When Cu on Ga's site in wurtzite GaN [P63mc] (charge 0, spin 1, about Cs symmetry, nucleus: N with 3 Ga at 1.95 to 1.96 Å and 1 Cu at 1.99 Å, 1.99 Å from the atom with the most spin, mean of 2 alike) is calculated with r2SCAN on HSE06 geometries, the e²Qq/h (¹⁴N) is 1.33 MHz and the atomic spin population (Voronoi partitioning) is 0.304 electrons. We ran r2SCAN on HSE06 geometries on Ti on Si's site in beta-Si3N4 [P63/m] (charge -1, spin 1/2, about Cs symmetry, nucleus: N with 2 Si at 1.67 Å and 1 Ti at 1.94 Å, 1.94 Å from the atom with the most spin) and found that its e²Qq/h (¹⁴N) is 1.25 MHz and its atomic spin population (Voronoi partitioning) is 0.011 electrons. When C on N's site in wurtzite AlN [P63mc] (charge +1, spin 1, about C1 symmetry, nucleus: N with 4 Al at 1.87 to 1.90 Å, 3.05 Å from the atom with the most spin) is calculated with r2SCAN on HSE06 geometries, the e²Qq/h (¹⁴N) is 0.37 MHz and the atomic spin population (Voronoi partitioning) is 0.063 electrons.